r2SCAN+rVV10 gives a surface Ga atom (bonded to 3 As, and to C of the adsorbate; 0.1 Å below the adsorbate-free surface's top heavy atom) beside reacted InMe3 (split into C2H6In (on As) and CH3 (on Ga)) on pristine GaAs(110) (surface coverage 0.74 nm⁻²) (remark: other products may be lower) a minimum Ga–As bond length of 2.45 Å, a d_max(Ga–As) of 2.55 Å and a gallium–carbon bond distance to the adsorbate of 1.97 Å.